At the PBE0-D3(BJ)//ωB97X-D3(BJ) level, the reaction WCl2(OH)(g) + e⁻ → WCl2⁺(g) + OH⁻(g) + e⁻ (remark: not checked against measurements) shows a thermochemical onset at 0 K of 11.20 eV. According to ωB97M-V//ωB97X-D3(BJ), the gas-phase DI process e⁻ + Rh(CO)4 → 2e⁻ + Rh(CO)3⁺ + CO (remark: not checked against measurements; far from the other functionals) has a thermochemical onset at 0 K of 8.10 eV.